Simulation summary

rVV10 run on In₃Se₄ (R-3m, no. 166), Er substituting for In (6-fold site), 1 out of 12 finished: spin polarization near the Fermi level = -37.70 %, total spin moment m_s of the cell = 2.62 μB, maximum local spin moment = 2.570 μB
DFT (PBEsol) run on PtNiO₂, (11-20) surface slab, ~7 Å thick, indexed on the ordered crystal's axes (remark: not the ground state; doubtful) finished: spin polarization near the Fermi level = 23.69 %
DFT (PBEsol) run on Mg₁₅Co (P-6m2, no. 187), Zn substituting for Mg (site 5 of 5), 1 out of 45 finished: spin polarization near the Fermi level = -24.77 %, maximum local spin moment = 0.996 μB
DFT (PBEsol) run on Ti2PdCu2Zn2 (R-3m), (10-11) surface, 10.8 Å film (remark: doubtful: the cells may be in different spin or electronic states, so their differences needn't come from the stated change) finished: spin polarization near the Fermi level = -14.11 %
DFT-LDA run on CrAl₁₂(001) (Im-3, no. 204), film 7.5 angstroms in thickness (remark: doubtful) finished: spin polarization near the Fermi level = -15.84 %
DFT (PBEsol) run on Co₂Ni, (001) surface slab, slab thickness ca. 10 Å, Miller indices {100} in the underlying cubic lattice, Fe substitution at the outermost Co positions (remark: doubtful) finished: spin polarization near the Fermi level = -75.94 %
r2SCAN meta-GGA run on Heusler TiCo₂Al (Fm-3m, no. 225) (remark: doubtful: the average over energy may be far from the value at the Fermi level itself, and can even change the other way) finished: spin polarization near the Fermi level = 83.89 %
mBEEF run on Fr₂CrSe₂ (Ibam, no. 72), Bi substituting for Cr, 1 out of 6 (remark: doubtful: the average over energy may be far from the value at the Fermi level itself, and can even change the other way) finished: spin polarization near the Fermi level = 97.49 %
HSE06 hybrid DFT run on Fe2Hf3Si4 (C2/m), neutral Fe-on-Si antisite (next to 1 Fe and 2 Si), 36-atom cell finished: spin polarization near the Fermi level = -14.06 %, maximum local spin moment = 2.538 μB
DFT (PBEsol) run on Fe₂Pd₈Au(100) (C2/m, no. 12), film 13.2 angstroms in thickness (remark: doubtful) finished: spin polarization near the Fermi level = -37.02 %
DFT (PBEsol) run on YbRu₂Si₂, (100) surface slab, t ≈ 8 Å, outermost Ru atoms replaced with Co finished: spin polarization near the Fermi level = -39.27 %, maximum local spin moment = 0.365 μB
DFT-LDA run on L21 FeCo₂Ge (remark: doubtful) finished: spin polarization near the Fermi level = -66.31 %
r2SCAN meta-GGA run on Ni3Fe (P63/mmc), (0001) surface, 6.0 Å film (remark: doubtful) finished: spin polarization near the Fermi level = -70.24 %
HSE06 hybrid DFT run on ordered RuCl₂.₅I₀.₅ (Amm2, no. 38), Mn substituting for Ru, 1 out of 8 finished: spin polarization near the Fermi level = 38.79 %, maximum local spin moment = 4.352 μB
r2SCAN meta-GGA run on BaCo₂Ge₂(100) (I4/mmm, no. 139), film 4.0 angstroms in thickness (remark: doubtful) finished: spin polarization near the Fermi level = -3.17 %
DFT (PBEsol) run on YMnNiGe2 (I-4m2), (100) surface, 6.0 Å film (remark: doubtful) finished: spin polarization near the Fermi level = -13.33 %